Compound  Symmetry  System  Functional  Remark  Result
bare Ge(100) p(2×2) surface with tilted dimers  -  C atom (bonded to 3 H and N; one of 8 alike) of intact adsorbed Sn(NMe2)4, adsorbed at an areal density of 0.78/nm²  PBEsol ΔSCF on r2SCAN+rVV10 geometries  its lab check passed, but had no case like this; at best metastable, as a reacted form is lower; less sure, as electrons probably drifted into a level that the hole pulls down  BE(C 1s) relative to E_vac of the surface prior to adsorption (single-line experimental calibration) 290.97 eV
ZrSiO4  I41/amd  B on Zr's site  HSE06  -  nearest-neighbour distance dNN of B (neighbour: O), charge +3 1.38 Å; displacement of B from the lattice site in charge state +3 1.46 Å; nearest-neighbour distance dNN of B (neighbour: O), charge +2 1.37 Å; displacement of B from the lattice site in charge state +2 1.49 Å; nearest-neighbour distance dNN of B (neighbour: O), charge +1 1.38 Å; displacement of B from the lattice site in charge state +1 1.46 Å
aluminum  #225  atomic hydrogen adsorbed on the (111) surface, unreconstructed (332) vicinal face with 13.1 Å terraces, close-packed B ledges (triangular microfacets) decorated with one hydrogen atom per 8.5 Å, each attached to 2 Al of the ledge's top edge  RPBE on rescaled PBEsol geometries  not checked against measurements  energy relative to the most stable terrace site -0.07 eV
amorphous oxide of In and Zn in the atomic ratio 2:1  -  O atom (bonded to 2 In and 2 Zn; 3.43 Å from the defect) at interstitial H (charge -1; as a hydroxyl; nearest metals Zn at 2.4 Å, In at 2.5 Å, Zn at 2.8 Å, Zn at 2.8 Å and Zn at 2.9 Å)  HSE06 on r2SCAN geometries  such values missed their lab check; a learned potential made the glass; it may ionize in a larger cell; metals trap two of the electrons, and in HSE06 such forms are almost never as stable as charge +1; includes a lasting rearrangement of the glass; the sign means little, as η is near 1  ¹⁷O quadrupole coupling constant (C_Q) 2.93 MHz
bixbyite yttrium(III) oxide  -  Ni_Y, 6-coordinate Y site, mean Y–O bond length 2.28 Å, spin-only moments 2 μB (charge -1) and 1 μB (charge -2), charge -2 in a higher-lying local minimum  DD-r2SCAN  such values missed their lab check  vertical optical ionization energy, electron to the conduction band, initial charge state -2 2.92 eV
α-cristobalite SiO2(101) with a single-silanol density of 4.9 nm⁻²  -  band of the O-H stretch of hydrogen-bonded OH bonded to Si (one mode per cell) at the reacting site before the step O-HfCl3* + tBuOH → O-HfCl2(OtBu)* + HCl (earlier: HfCl4 binds at O-H and loses Cl as HCl), 1.6 nm² surface cell  r2SCAN+rVV10  such values missed their lab check in r2SCAN+rVV10  harm. freq. 3634 1/cm; harmonic frequency ω of the deuterated analog (D for H) 2647 1/cm
wurtzite ZnO doped with 8.33% Cd on the cation sites  -  (0001) film, 0% biaxial strain, Zn44Cd4O48 SQS cell, homogeneous polarization switching via the h-BN-like structure  r2SCAN+rVV10  this method missed its lab check; real films switch at far lower fields  Ec,int from the path's maximum slope, forward direction 28.0 MV/cm; intrinsic Ec from the steepest slope of the path (backward) 28.0 MV/cm
α-aluminium oxide  #167  nearest-neighbor Mg_Al–Y_Al pair, charge +2, spin 3/2, about C1 symmetry, nucleus: Mg with 5 O at 1.89 to 2.41 Å, part of the defect, 2.52 Å from the atom with the most spin  r2SCAN on HSE06 geometries  -  CQ(²⁵Mg) 16.4 MHz; net unpaired spin inside the atomic Voronoi polyhedron -0.001 electrons
hydroxylated m-ZrO2(-111) slab with 4.5 bridge-bonded OH per nm² of surface  -  surface Zr atom (bonded to 6 O, and to O of the adsorbate; 1.5 Å below the adsorbate-free surface's top heavy atom) beside intact adsorbed EtCOOH, adsorbed at an areal density of 0.75/nm²  HSE06 ΔSCF on r2SCAN+rVV10 geometries  its lab check passed, but had no case like this; at best metastable, as a reacted form is lower; a bond of the surface opens; less sure for a transition metal in a compound  Zr 3d5/2 binding energy shift relative to the substrate peak 0.11 eV
sphalerite (zinc(II) sulfide)  -  V_S, N↑ − N↓ equivalent to 1 μB at q = -1 and 0 μB at q = -2  HISS + one-dimensional multiphonon theory with HSE06 coupling  other routes probably dominate; such values missed their lab check badly, and real capture can be far faster  σn (direct multiphonon, 300 K, q = -1) 7.3e-20 cm²
Co(CO)3(NO) adsorbed on the H-precovered (12.8 nm⁻²), Co/Si-terminated CoSi(100) surface  -  supercell area of 1.17 nm²  RPBE//rev-vdW-DF2  the same calculation in rev-vdW-DF2 missed its lab check on clean surfaces; the layer rearranges into a higher form than its reference, and a lower one may exist; an adsorbed state may be short-lived; it may split as it lands  E_ads (negative if bound) 1.30 eV
added nitrogen atom in amorphous Ti35Si22N43  -  zero-point energy omitted, average of the model structures  r2SCAN  not checked against measurements; a most stable site has a host atom moved to another place, and a lower one may have been missed; a learned potential made the glass  lowest site solution energy per atom referenced to gaseous N2 -2.07 eV